formula  system  functional  remark  result
Ge dangling bond back-bonded to three Ge atoms near the GeO2/Ge(001) interface  1.4 Å into the Ge from interface 2  HISS  one site in one model; the same calculation in HSE06 failed its lab check on Si and SiC  thermodynamic transition level ε(0/-1) relative to the Ge valence band maximum 0.36 eV
otherwise clean Si(001)-2×1, with its top layer of Ge  reaction C2H5* → H* + C2H4(g) (β-hydride elimination; the group's β H atom goes to a surface Ge atom that is two bonds from its site) at the two atoms of one dimer (Ge-C2H5 and Ge-H), 2.36 nm² cell  r2SCAN+rVV10  a state with two lone dangling bonds may have a lower, spin-polarized form; its electronic state is in doubt  H-Ge internuclear distance across the new bond in the optimized product structure 1.54 Å